First-principles data

Na₃VP₂Cl₂ in Fmm2 was studied in PET-OMat-S (machine-learned potential) (remark: without LO-TO splitting), where its highest phonon wavenumber at q = 0 (without LO–TO splitting) equals 494 cm⁻¹.